Relaxed structures from a DFT study of interstitial H in amorphous In-Si-Zn oxide (In:Si:Zn = 3:1:2)

They can include metastable forms and reference structures, such as a clean host or a free molecule. Learned potentials proposed many of the starting structures, and made any amorphous part.

A periodic cell (HIn30O85Si10Zn20, charge -1), relaxed in r2SCAN:
146
Lattice="12.1885 0 0 0 12.1885 0 0 0 12.1885" pbc="T T T"
O 2.328 11.172 0.042
O 12.072 1.39 0.145
Si 3.248 0.292 0.268
In 3.208 9.213 0.255
O 3.812 6.875 0.544
H 5.225 2.495 0.58
O 6.237 4.885 0.833
O 7.115 11.173 1.053
In 1.997 5.991 1.22
O 10.382 6.838 1.161
O 11.301 3.472 1.25
O 2.385 3.76 1.265
O 1.497 8.175 1.252
Zn 9.197 11.134 1.27
Zn 0.973 2.364 1.436
O 6.89 7.845 1.366
In 11.595 8.747 1.46
O 11.889 10.956 1.506
O 3.455 0.769 1.832
In 9.736 4.632 1.936
In 5.345 6.445 1.925
In 6.03 9.707 2.108
Zn 6.736 0.502 2.233
In 4.178 2.884 2.236
Zn 8.662 7.609 2.164
O 9.594 9.365 2.204
O 3.937 9.762 2.216
O 8.812 0.496 2.442
O 0.838 0.955 2.774
Si 0.366 11.583 2.842
O 8.559 3.123 2.911
O 5.942 2.047 2.955
O 8.415 5.849 3.029
O 5.065 4.805 3.228
In 2.254 8.544 3.213
O 1.655 10.665 3.248
O 1.66 6.053 3.271
O 3.952 7.21 3.378
Si 9.075 1.663 3.497
In 3.598 11.527 3.458
O 11.902 8.221 3.575
O 5.728 11.448 3.592
In 6.799 3.813 3.774
O 10.618 2.02 3.861
O 10.919 4.771 3.966
O 6.398 8.653 3.979
O 3.176 3.174 4.077
O 11.467 11.401 4.054
Zn 1.718 1.88 4.227
In 10.303 9.604 4.229
In 3.42 5.287 4.616
Si 11.078 3.298 4.748
O 8.241 10.47 4.739
In 0.26 6.438 4.757
O 8.243 1.36 4.876
O 8.833 8.019 4.858
Zn 4.776 8.128 4.914
O 2.958 0.604 4.99
In 9.216 5.959 4.967
O 3.173 9.355 5.038
O 0.43 3.026 5.119
Si 7.554 9.032 5.074
In 6.753 12.024 5.364
Zn 4.293 2.12 5.639
O 5.929 3.187 5.592
O 7.602 4.971 5.722
Zn 12.05 11.511 5.909
O 10.089 3.434 6.029
O 1.736 5.477 6.009
O 4.449 6.626 6.037
O 1.021 8.141 6.109
O 10.856 6.387 6.243
O 10.809 9.851 6.251
Si 2.19 9.261 6.355
O 6.814 9.026 6.508
O 5.064 0.419 6.563
O 1.494 10.724 6.631
Si 6.803 3.941 6.75
O 3.514 3.494 6.833
Zn 2.939 0.055 6.894
O 10.878 0.515 6.889
In 9.063 1.664 6.925
In 1.481 3.467 6.92
Zn 9.685 11.098 7.181
O 7.805 11.947 7.178
Zn 10.561 4.755 7.454
Zn 2.302 6.687 7.532
In 11.388 8.151 7.45
O 1.508 1.421 7.575
O 7.593 2.868 7.621
O 3.068 8.731 7.617
In 5.414 6.809 7.826
O 5.964 4.785 7.86
O 12.021 3.717 8.126
Zn 5.756 0.355 8.389
In 7.478 9.762 8.431
Zn 11.719 1.525 8.473
O 9.543 8.37 8.483
O 0.644 6.648 8.634
In 4.182 3.911 8.752
O 9.292 5.12 8.812
O 3.696 6.072 8.842
Zn 0.983 10.914 8.797
O 2.868 11.518 8.817
O 6.84 7.747 8.927
O 9.762 1.907 8.989
Zn 8.581 6.818 9.044
O 12.129 9.365 9.007
O 9.324 10.977 9.036
Zn 3.778 9.819 9.136
O 5.603 10.622 9.087
O 4.572 1.814 9.25
In 2.322 1.26 9.576
O 2.182 3.472 9.626
O 0.324 0.224 9.855
In 0.43 4.832 9.857
In 9.076 3.608 10.199
O 7.042 0.602 10.292
In 9.141 0.436 10.355
In 0.744 7.899 10.373
In 10.01 9.476 10.354
O 2.797 8.541 10.478
O 7.011 3.683 10.74
Zn 3.639 6.604 10.74
O 7.799 9.679 10.662
O 11.348 3.449 10.752
O 5.872 6.255 10.792
O 11.38 6.344 10.879
O 4.558 4.118 10.957
In 5.632 1.969 11.064
O 8.98 7.404 11.098
In 6.255 11.006 11.192
O 1.798 5.727 11.32
Si 6.015 4.783 11.445
In 6.856 7.959 11.357
Zn 2.709 3.677 11.521
O 11.657 9.048 11.597
O 2.635 1.584 11.658
O 10.027 11.292 11.696
O 4.725 0.095 11.8
O 9.478 2.085 11.785
Si 10.055 6.381 11.783
Zn 12.069 11.702 11.78
O 5.27 9.306 11.949
O 9.297 4.957 12.009
Si 11.018 2.576 12.074

A periodic cell (HIn30O85Si10Zn20, charge -1), relaxed in HSE06:
146
Lattice="12.1885 0 0 0 12.1885 0 0 0 12.1885" pbc="T T T"
O 2.401 11.154 0.04
O 12.066 1.416 0.13
Si 3.282 0.289 0.272
In 3.222 9.2 0.253
O 3.812 6.861 0.548
H 5.203 2.542 0.563
O 6.248 4.912 0.809
O 10.402 6.852 1.149
O 7.109 11.137 1.079
O 11.289 3.478 1.25
In 2.004 5.985 1.225
O 2.385 3.748 1.284
O 1.509 8.175 1.259
Zn 9.182 11.137 1.278
Zn 0.95 2.367 1.443
O 6.877 7.853 1.387
In 11.61 8.75 1.455
O 11.925 10.952 1.486
O 3.46 0.774 1.835
In 9.744 4.648 1.94
In 5.347 6.433 1.918
Zn 8.681 7.625 2.136
Zn 6.735 0.494 2.24
In 4.165 2.886 2.243
O 9.617 9.375 2.196
In 6.037 9.704 2.155
O 3.958 9.757 2.219
O 8.803 0.539 2.413
O 0.847 0.944 2.773
Si 0.389 11.569 2.83
O 5.93 2.053 2.928
O 8.551 3.158 2.919
O 8.475 5.891 3.028
O 5.077 4.798 3.218
In 2.297 8.536 3.194
O 1.68 10.657 3.233
O 1.674 6.091 3.268
O 3.983 7.203 3.374
In 3.604 11.54 3.441
Si 9.064 1.69 3.483
O 11.873 8.206 3.571
O 5.722 11.458 3.612
In 6.779 3.778 3.786
O 10.607 2.036 3.85
O 10.934 4.774 3.978
O 6.404 8.67 4.009
O 11.489 11.372 4.034
O 3.181 3.193 4.085
Zn 1.727 1.885 4.222
In 10.308 9.592 4.223
In 3.424 5.303 4.599
Si 11.079 3.301 4.748
O 8.259 10.49 4.686
In 0.26 6.445 4.753
O 8.23 1.378 4.852
O 8.826 8.038 4.904
Zn 4.783 8.12 4.927
O 2.965 0.603 4.976
In 9.207 5.98 4.97
O 3.144 9.305 5.039
O 0.427 3.01 5.12
Si 7.569 9.075 5.081
In 6.763 12.023 5.373
O 5.937 3.175 5.602
Zn 4.293 2.119 5.652
O 7.601 4.971 5.711
Zn 12.026 11.497 5.899
O 10.104 3.426 6.034
O 1.744 5.476 5.989
O 4.471 6.607 6.034
O 0.993 8.131 6.128
O 10.851 6.392 6.235
O 10.788 9.85 6.245
Si 2.168 9.244 6.356
O 6.83 9.157 6.505
O 5.066 0.408 6.554
O 1.487 10.713 6.616
Si 6.814 3.941 6.744
Zn 2.905 0.054 6.877
O 10.875 0.506 6.896
In 9.066 1.663 6.912
In 1.473 3.463 6.91
O 3.494 3.459 6.861
O 7.845 11.995 7.142
Zn 9.672 11.099 7.191
In 11.368 8.161 7.443
Zn 10.563 4.756 7.455
Zn 2.282 6.679 7.535
O 1.501 1.423 7.587
O 7.634 2.897 7.608
O 3.05 8.726 7.615
In 5.398 6.754 7.839
O 5.949 4.75 7.856
O 12.042 3.74 8.128
Zn 5.665 0.328 8.397
Zn 11.714 1.526 8.468
O 9.565 8.357 8.514
In 7.448 9.746 8.455
O 0.65 6.642 8.657
In 4.167 3.888 8.76
O 9.303 5.119 8.825
O 3.685 6.049 8.84
Zn 0.977 10.927 8.786
O 2.866 11.526 8.81
O 6.838 7.727 8.856
O 9.76 1.9 8.991
O 12.133 9.37 8.984
O 9.262 10.952 9.042
Zn 8.578 6.814 9.058
Zn 3.756 9.814 9.137
O 5.594 10.622 9.107
O 4.576 1.807 9.277
In 2.309 1.256 9.583
O 2.183 3.452 9.64
O 0.323 0.225 9.857
In 0.444 4.833 9.868
In 9.084 3.612 10.195
In 9.128 0.439 10.34
O 7.05 0.585 10.347
In 0.713 7.928 10.35
In 9.976 9.47 10.364
O 2.764 8.521 10.492
O 11.345 3.469 10.75
O 7.019 3.681 10.742
Zn 3.601 6.581 10.741
O 7.773 9.642 10.67
O 5.904 6.258 10.765
O 4.565 4.14 10.941
O 11.396 6.352 10.883
In 5.656 1.972 11.07
O 8.973 7.391 11.112
In 6.256 10.993 11.216
Si 6.022 4.79 11.428
O 1.807 5.664 11.353
In 6.848 7.945 11.395
Zn 2.727 3.662 11.535
O 11.625 9.042 11.588
O 2.652 1.561 11.653
O 9.999 11.298 11.685
O 4.775 0.117 11.844
O 9.481 2.095 11.766
Si 10.07 6.383 11.783
Zn 12.017 11.733 11.773
O 5.259 9.291 11.92
O 9.322 4.959 12.019
Si 11.008 2.598 12.067

A periodic cell (HIn30O85Si10Zn20, charge -1), relaxed in r2SCAN:
146
Lattice="12.1885 0 0 0 12.1885 0 0 0 12.1885" pbc="T T T"
Si 10.961 2.614 0.012
O 6.412 5.878 0.043
O 2.632 11.099 0.017
O 11.985 1.395 0.23
Si 3.421 0.261 0.325
O 5.3 3.267 0.311
In 3.298 9.117 0.29
O 3.8 6.903 0.469
O 7.125 11.191 1.116
Zn 1.285 2.104 1.181
O 2.417 3.738 1.183
In 1.992 6.001 1.226
O 10.318 6.981 1.193
O 1.489 8.175 1.241
O 10.947 3.467 1.383
H 7.418 3.652 1.377
In 11.58 8.793 1.439
Zn 9.171 11.171 1.427
O 6.978 7.981 1.497
O 11.999 10.97 1.494
In 9.073 4.205 1.668
O 3.542 0.76 1.889
In 5.33 6.667 1.871
In 4.182 2.912 2.159
O 4.033 9.771 2.248
Zn 6.752 0.532 2.305
Zn 8.707 7.525 2.32
O 9.627 9.414 2.3
In 6.129 9.767 2.295
O 8.783 0.558 2.593
O 0.915 0.977 2.756
Si 0.412 11.616 2.848
O 5.904 2.059 2.941
O 5.068 4.88 2.871
O 8.262 5.667 3.036
O 1.612 5.85 3.235
In 2.134 8.622 3.226
O 3.794 7.229 3.306
O 1.716 10.725 3.265
In 3.672 11.509 3.541
O 8.636 3.079 3.611
In 6.745 3.884 3.584
O 12.031 8.25 3.573
O 5.811 11.436 3.701
Si 9.152 1.547 3.803
O 10.727 1.887 4.031
O 11.492 11.374 4.033
O 3.308 3.193 4.062
O 11.034 4.759 4.051
O 6.32 8.519 4.074
Zn 1.831 1.909 4.187
In 10.313 9.548 4.277
In 3.374 5.279 4.503
In 0.263 6.377 4.726
O 8.848 7.806 4.654
Si 11.184 3.273 4.756
In 9.276 5.707 4.902
Zn 4.625 8.087 4.876
O 8.161 10.186 4.937
O 3.051 0.64 5.046
O 3.162 9.411 5.032
O 0.537 2.985 5.13
Si 7.543 8.694 5.14
O 8.471 0.963 5.176
O 6.017 3.453 5.493
In 6.862 11.806 5.539
Zn 4.485 2.142 5.625
O 4.517 6.485 5.869
Zn 11.982 11.516 5.904
O 1.747 5.453 5.998
O 10.229 3.473 6.079
O 1.056 8.13 6.116
O 7.788 5.218 6.173
O 10.872 6.443 6.226
O 10.782 9.845 6.263
Si 2.179 9.298 6.359
O 5.263 0.496 6.562
O 6.873 8.4 6.61
O 1.448 10.746 6.612
O 3.526 3.356 6.841
Si 6.896 3.999 6.77
Zn 2.787 0.121 6.902
In 1.495 3.462 6.944
O 10.895 0.488 6.967
In 9.263 1.809 6.994
In 11.366 8.152 7.439
Zn 9.673 11.024 7.358
O 7.714 11.345 7.44
O 7.564 2.754 7.528
Zn 10.698 4.876 7.46
Zn 2.225 6.715 7.491
In 5.508 6.74 7.642
O 3.102 8.781 7.58
O 1.456 1.442 7.682
O 5.986 4.719 7.921
O 12.074 3.76 8.192
Zn 5.701 0.202 8.409
O 9.431 8.477 8.462
In 7.309 9.513 8.456
Zn 11.757 1.435 8.568
In 4.18 3.944 8.693
O 3.7 6.164 8.658
O 0.607 6.632 8.664
O 9.414 5.169 8.829
Zn 0.939 10.944 8.846
O 2.859 11.555 8.788
O 0.015 9.323 8.937
O 9.823 1.981 9.041
Zn 8.627 6.825 9.054
O 6.712 7.462 9.234
Zn 3.68 9.799 9.172
O 5.502 10.527 9.161
O 9.987 11.196 9.204
O 4.578 1.823 9.303
In 2.365 1.269 9.658
O 2.258 3.464 9.697
In 0.434 4.837 9.925
O 0.413 0.23 9.993
O 7.122 0.457 10.219
In 9.159 3.68 10.203
In 9.212 0.461 10.415
In 0.717 7.94 10.378
In 9.977 9.529 10.4
O 2.767 8.531 10.485
Zn 3.511 6.601 10.589
O 7.809 9.678 10.557
O 7.01 3.684 10.661
O 4.572 4.778 10.682
In 5.841 1.877 10.94
O 11.385 3.483 10.892
O 11.446 6.413 11.001
O 9.046 7.496 11.089
In 6.283 10.928 11.242
O 1.813 5.719 11.325
In 6.931 7.854 11.437
Zn 2.894 3.824 11.493
Si 5.924 4.504 11.571
O 11.689 9.191 11.576
O 2.679 1.528 11.773
O 9.425 2.13 11.783
Si 10.079 6.46 11.845
Zn 11.934 11.691 11.793
O 4.951 0.234 11.934
O 9.267 5.066 11.887
O 5.34 9.183 11.893
O 9.926 11.312 11.868

A periodic cell (HIn30O85Si10Zn20, charge -1), relaxed in HSE06:
146
Lattice="12.1885 0 0 0 12.1885 0 0 0 12.1885" pbc="T T T"
Si 10.973 2.649 0.007
O 6.402 5.882 0.018
O 2.674 11.082 0.016
O 11.982 1.416 0.201
Si 3.438 0.256 0.316
O 5.301 3.268 0.273
In 3.321 9.11 0.302
O 3.798 6.904 0.474
Zn 1.306 2.083 1.149
O 2.44 3.732 1.18
In 1.996 6.01 1.227
O 10.332 6.999 1.179
O 7.109 11.152 1.168
O 1.5 8.181 1.25
O 10.949 3.486 1.382
H 7.419 3.65 1.369
In 11.593 8.791 1.433
O 6.952 7.981 1.5
O 12.049 10.949 1.488
Zn 9.151 11.163 1.456
In 9.07 4.197 1.654
O 3.559 0.759 1.878
In 5.326 6.664 1.858
In 4.199 2.927 2.139
Zn 6.748 0.518 2.347
Zn 8.704 7.52 2.293
O 9.652 9.401 2.304
O 4.052 9.77 2.254
In 6.135 9.759 2.361
O 8.77 0.56 2.616
O 0.918 0.971 2.738
Si 0.433 11.608 2.842
O 5.903 2.077 2.919
O 5.096 4.891 2.859
O 8.296 5.664 3.021
O 1.601 5.826 3.216
In 2.138 8.641 3.224
O 3.778 7.226 3.299
O 1.741 10.736 3.273
In 3.686 11.53 3.531
O 8.631 3.081 3.614
In 6.749 3.879 3.585
O 12.057 8.241 3.574
O 5.804 11.436 3.743
Si 9.139 1.551 3.82
O 10.714 1.884 4.042
O 3.327 3.221 4.043
O 11.503 11.345 4.008
Zn 1.835 1.955 4.139
O 11.033 4.752 4.081
O 6.316 8.495 4.09
In 10.317 9.515 4.273
In 3.365 5.299 4.469
In 0.27 6.365 4.717
O 8.845 7.803 4.657
Si 11.176 3.264 4.772
In 9.28 5.719 4.889
Zn 4.613 8.077 4.877
O 8.148 10.174 4.897
O 3.027 0.664 5.012
O 3.152 9.405 5.034
O 0.531 2.969 5.132
Si 7.544 8.689 5.145
O 8.457 0.973 5.191
O 6.025 3.448 5.488
Zn 4.489 2.144 5.611
In 6.888 11.787 5.593
O 4.506 6.475 5.868
Zn 11.939 11.477 5.881
O 1.76 5.444 5.971
O 10.242 3.448 6.101
O 7.791 5.213 6.144
O 1.086 8.118 6.136
O 10.882 6.461 6.208
O 10.792 9.801 6.247
Si 2.188 9.3 6.366
O 5.272 0.492 6.52
O 6.879 8.396 6.613
O 1.433 10.742 6.616
Zn 2.622 0.19 6.829
Si 6.909 3.999 6.756
O 3.478 3.257 6.89
In 1.46 3.47 6.942
O 10.859 0.439 6.959
In 9.266 1.795 7.006
Zn 9.708 10.946 7.421
O 7.786 11.245 7.421
O 7.602 2.786 7.524
Zn 10.664 4.897 7.452
Zn 2.22 6.71 7.473
In 11.4 8.143 7.45
In 5.515 6.726 7.628
O 3.126 8.82 7.582
O 1.363 1.455 7.72
O 5.971 4.709 7.89
O 12.102 3.892 8.18
Zn 5.121 0.118 8.379
O 9.496 8.498 8.496
In 7.249 9.531 8.467
Zn 11.704 1.27 8.592
O 3.705 6.167 8.64
In 4.167 3.955 8.679
O 0.631 6.668 8.68
O 2.966 11.647 8.726
O 9.386 5.184 8.829
Zn 1.009 10.944 8.827
O 0.093 9.333 8.901
O 9.846 1.973 9.048
Zn 8.644 6.865 9.066
O 6.705 7.479 9.211
Zn 3.666 9.774 9.204
O 5.468 10.542 9.188
O 4.541 1.835 9.337
O 10.074 11.232 9.258
In 2.325 1.316 9.671
O 2.261 3.478 9.708
In 0.443 4.871 9.93
O 0.478 0.181 10.014
In 9.182 3.694 10.195
O 7.21 0.444 10.433
In 0.704 7.973 10.371
In 9.95 9.549 10.423
In 9.245 0.475 10.463
O 2.752 8.532 10.505
O 7.796 9.672 10.541
O 7.021 3.689 10.643
Zn 3.494 6.6 10.578
O 4.585 4.787 10.654
In 5.882 1.87 10.908
O 11.4 3.519 10.893
O 11.442 6.438 10.986
O 9.03 7.501 11.104
O 1.817 5.712 11.343
In 6.301 10.933 11.284
In 6.919 7.854 11.429
Zn 2.92 3.844 11.495
Si 5.93 4.503 11.546
O 11.669 9.187 11.568
O 2.664 1.506 11.777
O 9.445 2.17 11.776
Si 10.083 6.473 11.84
O 5.334 9.172 11.838
Zn 11.934 11.687 11.811
O 4.952 0.247 11.912
O 9.283 5.076 11.887
O 9.929 11.309 11.906

A periodic cell (HIn30O85Si10Zn20, charge -1), relaxed in r2SCAN:
146
Lattice="12.1885 0 0 0 12.1885 0 0 0 12.1885" pbc="T T T"
O 12.042 1.337 0.119
O 2.224 11.25 0.087
In 7.221 1.742 0.184
In 3.253 9.268 0.206
Si 3.311 0.283 0.272
O 3.773 6.835 0.451
O 5.422 3.477 0.782
O 7.471 10.811 1.048
O 2.274 3.784 1.092
In 1.942 5.979 1.137
O 1.511 8.168 1.191
Zn 9.727 11.092 1.233
O 11.263 3.381 1.275
Zn 0.913 2.372 1.402
O 10.273 6.712 1.386
In 11.603 8.622 1.488
O 11.799 10.945 1.518
H 7.568 11.657 1.522
O 6.918 7.857 1.638
O 3.523 0.892 1.828
In 5.29 6.511 1.834
In 9.743 4.568 2.051
In 6.02 9.738 2.145
Zn 5.985 0.896 2.226
O 3.921 9.797 2.19
In 3.994 3.081 2.268
O 9.705 9.302 2.319
O 9.127 0.345 2.369
Zn 8.658 7.584 2.397
O 8.414 2.927 2.639
O 0.794 0.958 2.741
Si 0.319 11.587 2.835
O 5.097 4.888 3.127
O 1.669 6.093 3.228
In 2.209 8.526 3.168
O 1.617 10.658 3.158
O 8.258 5.586 3.306
O 3.953 7.271 3.324
Si 9.092 1.57 3.364
In 3.513 11.543 3.423
O 5.707 11.565 3.436
O 5.473 2.179 3.641
O 12.039 8.22 3.604
In 6.817 3.841 3.691
O 10.548 2.152 3.825
O 2.908 3.362 3.999
O 10.927 4.828 3.956
O 11.479 11.394 4.094
Zn 1.574 1.928 4.232
O 6.323 8.966 4.19
In 10.425 9.534 4.281
In 3.43 5.352 4.623
O 8.258 1.319 4.748
O 8.754 8.034 4.72
Si 11.021 3.371 4.764
In 0.282 6.41 4.761
O 2.853 0.653 4.894
Zn 4.719 8.17 4.878
O 3.102 9.361 4.993
O 0.332 3.043 5.213
In 9.134 5.961 5.167
Si 7.524 9.009 5.278
O 8.196 10.502 5.29
In 6.71 12.153 5.295
Zn 4.319 2.122 5.385
O 6.759 3.728 5.715
O 4.636 6.583 5.902
O 9.961 3.596 5.994
O 1.755 5.498 6.035
Zn 11.995 11.511 5.981
O 10.891 6.419 6.237
O 1.018 8.113 6.194
Si 2.177 9.258 6.349
O 10.78 9.814 6.288
O 4.975 0.43 6.388
O 3.668 3.528 6.616
O 1.467 10.713 6.62
O 6.881 8.636 6.724
Zn 2.941 0.073 6.815
O 10.741 0.512 6.817
In 9 1.804 6.925
In 1.593 3.479 6.911
O 7.992 5.768 6.875
Zn 9.42 11.141 6.971
Si 7.17 4.353 7.129
O 7.587 0.247 7.236
O 1.54 1.428 7.482
Zn 10.655 4.817 7.507
In 11.358 8.143 7.516
Zn 2.171 6.71 7.601
O 3.138 8.729 7.552
In 5.379 6.85 7.771
O 7.958 3.26 8.009
O 12.082 3.688 8.092
O 5.965 4.842 8.086
Zn 5.764 0.429 8.281
Zn 11.787 1.498 8.381
O 9.48 8.213 8.54
In 7.47 9.46 8.607
In 4.256 3.781 8.663
O 3.651 6.122 8.744
O 0.511 6.628 8.692
O 2.888 11.449 8.739
Zn 8.492 6.596 8.833
Zn 1.015 10.842 8.801
O 9.176 10.796 8.837
O 4.508 1.73 9.01
O 9.865 1.81 8.976
O 9.712 5.197 9.123
O 12.093 9.335 9.092
Zn 3.817 9.796 9.097
O 5.669 10.584 9.052
O 6.708 7.447 9.277
In 2.454 1.218 9.484
O 2.219 3.466 9.554
O 0.432 0.233 9.772
In 0.35 4.775 9.903
In 9.055 3.517 10.086
In 9.243 0.246 10.159
In 10.02 9.346 10.354
In 0.746 7.812 10.474
O 2.799 8.59 10.459
O 7.255 0.518 10.624
O 4.553 4.482 10.742
Zn 3.556 6.49 10.657
O 7.827 9.558 10.726
O 11.289 3.361 10.759
O 7.085 3.463 11.003
In 6.273 10.937 11.148
O 1.755 5.822 11.214
O 11.446 6.226 11.204
O 9.039 7.367 11.276
Zn 2.889 3.554 11.416
In 6.953 7.782 11.512
O 10.236 11.218 11.503
O 2.799 1.55 11.577
Si 5.891 4.344 11.677
O 11.631 8.93 11.657
Zn 0.101 11.692 11.695
O 9.412 2.003 11.797
Si 10.025 6.269 11.941
O 5.374 9.174 12.025
Si 10.963 2.514 12.089
O 4.766 11.935 12.098
O 9.267 4.847 12.152
O 6.348 5.831 12.16

A periodic cell (HIn30O85Si10Zn20, charge -1), relaxed in HSE06:
146
Lattice="12.1885 0 0 0 12.1885 0 0 0 12.1885" pbc="T T T"
O 12.039 1.365 0.103
O 2.278 11.234 0.084
In 7.237 1.742 0.17
In 3.259 9.258 0.211
Si 3.345 0.275 0.274
O 3.77 6.828 0.466
O 5.397 3.484 0.769
O 2.285 3.783 1.094
In 1.952 5.981 1.143
O 7.469 10.799 1.071
O 1.519 8.175 1.206
Zn 9.751 11.105 1.241
O 11.256 3.388 1.273
Zn 0.898 2.383 1.401
O 10.283 6.72 1.385
In 11.614 8.617 1.482
O 11.821 10.956 1.502
H 7.592 11.643 1.534
O 6.903 7.864 1.65
O 3.517 0.908 1.822
In 5.284 6.523 1.836
In 9.752 4.577 2.063
Zn 6.007 0.913 2.226
In 6.023 9.747 2.164
O 3.936 9.796 2.195
In 4.003 3.097 2.273
O 9.735 9.304 2.319
O 9.124 0.366 2.361
Zn 8.661 7.596 2.378
O 0.796 0.963 2.743
O 8.423 2.948 2.665
Si 0.336 11.59 2.825
O 5.114 4.906 3.118
O 1.638 10.673 3.144
O 1.66 6.082 3.219
In 2.219 8.542 3.164
O 8.28 5.593 3.322
O 3.942 7.269 3.332
Si 9.093 1.581 3.366
In 3.522 11.57 3.392
O 5.704 11.582 3.438
O 5.477 2.204 3.624
O 12.052 8.213 3.598
In 6.821 3.857 3.689
O 10.549 2.15 3.834
O 2.931 3.383 4.004
O 10.935 4.822 3.965
O 11.495 11.37 4.076
Zn 1.595 1.94 4.224
O 6.315 8.976 4.205
In 10.451 9.511 4.274
In 3.42 5.382 4.599
O 8.26 1.313 4.744
O 8.751 8.053 4.714
Si 11.024 3.369 4.769
In 0.284 6.409 4.758
O 2.867 0.655 4.881
Zn 4.711 8.173 4.889
O 3.069 9.331 5
O 0.338 3.038 5.209
In 9.13 5.989 5.173
Si 7.525 9.024 5.28
O 8.178 10.517 5.289
In 6.715 12.16 5.294
Zn 4.328 2.136 5.385
O 6.751 3.724 5.702
O 4.631 6.581 5.907
O 9.979 3.579 6.006
O 1.76 5.506 6.018
Zn 11.968 11.497 5.97
O 10.886 6.424 6.228
O 0.984 8.113 6.202
O 10.759 9.801 6.277
O 4.987 0.439 6.373
Si 2.146 9.25 6.352
O 3.645 3.508 6.647
O 1.447 10.709 6.615
O 6.904 8.645 6.729
Zn 2.928 0.078 6.801
O 10.732 0.499 6.828
In 9.008 1.796 6.924
In 1.586 3.484 6.902
O 7.983 5.751 6.86
Zn 9.4 11.134 6.969
Si 7.171 4.334 7.115
O 7.595 0.254 7.227
O 1.537 1.44 7.491
Zn 10.657 4.814 7.512
In 11.35 8.145 7.523
Zn 2.167 6.712 7.603
O 3.1 8.727 7.556
In 5.378 6.801 7.773
O 7.958 3.241 7.988
O 12.104 3.711 8.1
O 5.963 4.809 8.073
Zn 5.754 0.423 8.266
Zn 11.79 1.496 8.384
O 9.492 8.201 8.56
In 7.449 9.447 8.619
In 4.248 3.767 8.67
O 3.651 6.115 8.743
O 0.513 6.625 8.701
O 2.888 11.454 8.719
Zn 8.485 6.595 8.829
Zn 1.014 10.841 8.79
O 9.148 10.774 8.836
O 4.503 1.726 9.008
O 9.861 1.797 8.984
O 9.674 5.173 9.11
O 12.09 9.331 9.092
Zn 3.802 9.795 9.093
O 5.666 10.577 9.068
O 6.693 7.439 9.264
In 2.458 1.215 9.475
O 2.224 3.463 9.588
O 0.447 0.231 9.77
In 0.369 4.776 9.917
In 9.235 0.227 10.141
In 9.055 3.503 10.081
In 10.004 9.333 10.36
In 0.731 7.812 10.47
O 2.785 8.587 10.473
O 7.27 0.497 10.64
O 4.564 4.485 10.733
Zn 3.531 6.486 10.658
O 7.815 9.542 10.726
O 11.281 3.384 10.757
O 7.091 3.471 11.012
O 1.727 5.856 11.234
O 11.419 6.224 11.181
In 6.276 10.929 11.158
O 9.016 7.358 11.296
Zn 2.935 3.512 11.433
In 6.942 7.778 11.514
O 10.228 11.214 11.489
O 2.829 1.519 11.558
Si 5.891 4.348 11.679
O 11.609 8.905 11.656
Zn 0.085 11.722 11.68
O 9.413 2.015 11.785
Si 10.019 6.268 11.947
O 5.369 9.167 12.014
Si 10.955 2.536 12.082
O 4.816 11.948 12.147
O 9.268 4.851 12.183
O 6.337 5.837 12.161
